First-principles data

- K2PtSe2 (Immm), +2.25% shear strain between [100] and [010]: DD-PBE0 calculated Eg^dir 2.817 eV
- Na2BiH (I4mm): M06-HF calculated Eg^dir 5.281 eV